Computed values

When rhombohedral Mo₂Mn₃Co (space group R3̄m) is calculated with r²SCAN, the enthalpy of formation is 0.10 eV atom⁻¹.

When orthorhombic SrPtCuIn₅ (space group Imm2) is calculated with r²SCAN, the Sr-4d N(E_F) per eV per Sr atom is 0.27, the Pt-5d N(E_F) per eV per Pt atom is 0.21, the Cu-3d N(E_F) per eV per Cu atom is 0.078, the In-5s N(E_F) per eV per In atom is 0.071 and the In-5p N(E_F) per eV per In atom is 0.25.

We ran r²SCAN on MgHfPd2Bi2 (space group I-42d) and found that its shortest Hf–Pd distance is 2.74 Å, its shortest Pd–Bi distance is 2.78 Å and its shortest Mg–Pd distance is 2.86 Å.

When hexagonal Hf₆AlP₂ (space group P6̄2m) is calculated with r²SCAN, the imaginary part of the interband dielectric function at 0.5 eV is 41, the imaginary part of the interband dielectric function at 0.75 eV is 33, the imaginary part of the interband dielectric function at 1 eV is 25, the imaginary part of the interband dielectric function at 1.25 eV is 27, the imaginary part of the interband dielectric function at 1.5 eV is 34 and the imaginary part of the interband dielectric function at 2 eV is 28.

When monoclinic Eu₂(CO₃)₃ (space group C2) is calculated with r2SCAN shifted to the HSE06 gap, the zero-frequency electronic refractive index is 1.71, the electronic contribution to the dielectric constant is 2.94, the refractive index at 589 nm is 1.79, the static electronic birefringence is 0.016, the birefringence at 589 nm is 0.022 and the ν_d is 8.6.

We ran r²SCAN on rhombohedral ordered Cs₀.₅K₀.₅BF₄ (space group R3̄m) and found that its ⟨V_Bader⟩(Cs) is 35.2 Å3, its ⟨V_Bader⟩(K) is 19.0 Å3, its ⟨V_Bader⟩(B) is 1.0 Å3 and its ⟨V_Bader⟩(F) is 15.9 Å3.

We ran r²SCAN on cubic Mn₂RhSn and found that its relative change in magnetic moment per unit volumetric strain, (dM/M)/(dV/V) is 0.54 and its bulk modulus of elasticity is 128 GPa.

When orthorhombic MnAl₂ (space group Cmmm) is calculated with r²SCAN, the mean ε2 over 800–2500 nm (interband only, no Drude term) is 42.

We ran HSE on monoclinic Cs₂HfCl₈ (space group C2/m) and found that its computed smallest direct gap is 4.16 eV, its computed band gap with SOC is 4.14 eV and its computed direct band gap with SOC is 4.16 eV.

We ran r²SCAN on hexagonal BaNi₅ (space group P6/mmm) and found that its hyperbolic bandwidth is 0.00 eV and its mean ε2 over 800–2500 nm (interband only, no Drude term) is 35.

We ran r²SCAN on ZrFe4Ag (space group F-43m) and found that its shortest Fe–Fe bond length is 2.45 Å, its shortest Zr–Fe distance is 2.90 Å and its shortest Fe–Ag distance is 2.91 Å.

We ran r²SCAN on orthorhombic Ti₂Zn₅Ge (space group Pbam) and found that its L* is 76, its color coordinate a* is -3, its b* is 5 and its chroma in the CIE L*a*b* colour space is 5.

We ran r²SCAN on rhombohedral HfNbCN (space group R3m) and found that its atomic volume is 11.5 A^3/atom.

When orthorhombic Mn₂(BO₃)F (space group Pnma) is calculated with r2SCAN+U shifted to the HSE06 gap, the energy at which direct absorption first reaches 1 per micrometre is 5.26 eV, the computed absorption onset relative to the band gap is 1.24 eV, the energy at which direct absorption first reaches 10 per micrometre is 6.17 eV, the direct absorption coefficient at 589 nm is 0.00 per μm and the photovoltaic efficiency limit of a 0.5 μm film from direct optical transitions is 0.0 %.

We ran r2SCAN+rVV10 on monoclinic Cd(NH₃)₂I₂ (space group C2/m) and found that its computed direct band gap with SOC is 3.21 eV.

We ran r²SCAN on tetragonal GdCoOsSi₂ (space group I4̄m2) and found that its Os 5d orbital occupancy per atom is 7.3, its band center ε_5d − E_F of occupied Os states is -2.97 eV, its Si 3p orbital occupancy per atom is 2.9 and its band center ε_3p − E_F of occupied Si states is -3.79 eV.

We ran r²SCAN on orthorhombic Ca₂NiRuSn₄ (space group Amm2) and found that its enthalpy of formation is -0.46 eV atom⁻¹.

We ran r²SCAN on cubic Y₄Rh₇Sn₆ (space group Im3̄m) and found that its imaginary part of the interband dielectric function at 3 eV is 13 and its imaginary part of the interband dielectric function at 5 eV is 8.2.

We ran r²SCAN on tetragonal Zr₂VPd (space group P4/mmm) and found that its D(E_F) is 0.79 per eV per atom.

We ran r2SCAN+rVV10 on monoclinic K₂TaBr₂Cl₄ (space group C2/m) and found that its valence-band hole effective mass at an angle of 19° to the reciprocal axis a* is 3.4 m_e, its hole eff. mass (b direction) is 7.1 m_e and its effective hole mass along a direction tilted 19° from the c axis is 7.7 m_e.

We ran r²SCAN on tetragonal Sr₂Gd₂Ge₂O (space group I4/mmm) and found that its net spin moment is 2.00 μB per atom.

We ran r²SCAN on the 155Gd Mössbauer spectrum of RaGd2PtO5 (space group P4/mbm) and found that its gadolinium isomer shift δ_IS (rel. to source in SmPd₃ matrix) is 0.57 mm/s, its electric quadrupole interaction parameter eQV_zz for gadolinium is 5.16 mm/s, its V_zz at the Gd nucleus is 11.7 ×10²¹ V/m² and its electric field gradient asymmetry η at the gadolinium nucleus is 0.17.

When orthorhombic YZr₂Cu₄Ge₄ (space group Immm) is calculated with r²SCAN, the absorption cross section per unit volume of a small sphere in water from 400 to 700 nm is 11 μm²/μm³ and the absorption cross section per unit volume of a small sphere in water from 700 to 1350 nm is 4.8 μm²/μm³.

When hexagonal Y₃NiPt₂Sn₃ (space group P6̄2m) is calculated with r²SCAN (remark: metallic, and in good metals electrons carry most of the heat), the Pugh's ratio B/G is 1.90, the longitudinal sound velocity is 4.50 km/s, the shear wave velocity is 2.50 km/s, the average sound velocity is 2.79 km/s, the θ_D is 301 K and the κ_min is 0.70 W/m·K.

We ran r²SCAN on trigonal LaGaSn (space group P3m1) (remark: metallic, and in good metals electrons carry most of the heat) and found that its Pugh's ratio B/G is 1.51, its longitudinal sound velocity is 4.15 km/s, its shear wave velocity is 2.46 km/s, its average sound velocity is 2.73 km/s, its θ_D is 270 K and its κ_min is 0.56 W/m·K.

When orthorhombic LiSr₂Ge₃ (space group Fmmm) is calculated with r²SCAN, the shear modulus is 35.0 GPa, the Young's modulus E is 83.0 GPa, the Poisson's ratio σ is 0.19, the density ρ is 4.43 g/cm^3, the bulk modulus of elasticity is 43.0 GPa and the universal anisotropy index A^U is 0.21.

We ran r²SCAN on hexagonal CaRuB (space group P6̄m2) and found that its D(E_F) is 0.31 per eV per atom.

We ran r2SCAN+U+rVV10 on monoclinic K₃WBr₂Cl₆ (space group C2/m) and found that its mean Bader charge on potassium atoms is 0.86 e, its mean Bader charge on tungsten atoms is 2.38 e, its mean Bader charge on bromine atoms is -0.82 e and its mean Bader charge on chlorine atoms is -0.56 e.

We ran r2SCAN+rVV10 on triclinic C₇H₁₄ClNS₂Sn (space group P1̄) and found that its elastic stiffness constant C11 is 16.9 GPa, its elastic stiffness constant C12 is 6.1 GPa, its elastic stiffness constant C13 is 7.0 GPa, its elastic stiffness constant C22 is 17.6 GPa, its elastic stiffness constant C23 is 8.4 GPa and its elastic stiffness constant C33 is 27.0 GPa.

We ran r²SCAN on Sr2Zn(SeO3)3 (space group P-1) and found that its shortest Se–O distance is 1.68 Å, its shortest Zn–O distance is 2.02 Å and its shortest Sr–O distance is 2.52 Å.

We ran r²SCAN on monoclinic VPd₅Pt₄ (space group C2/m) and found that its V 3d orbital occupancy per atom is 3.7, its band center ε_3d − E_F of occupied V states is -2.28 eV, its Pd 4d orbital occupancy per atom is 9.3, its band center ε_4d − E_F of occupied Pd states is -2.69 eV, its Pt 5d orbital occupancy per atom is 8.9 and its band center ε_5d − E_F of occupied Pt states is -3.50 eV.

When orthorhombic MnSO₄ (manganese(II) sulfate) (space group Pnma) is calculated with r2SCAN+U, the Mn 3d orbital occupancy per atom is 5.1, the occupied Mn 3d band centre relative to the VBM is -2.18 eV, the S 3p orbital occupancy per atom is 1.2, the occupied S 3p band centre relative to the VBM is -7.33 eV, the O 2p orbital occupancy per atom is 5.0 and the occupied O 2p band centre relative to the VBM is -4.11 eV.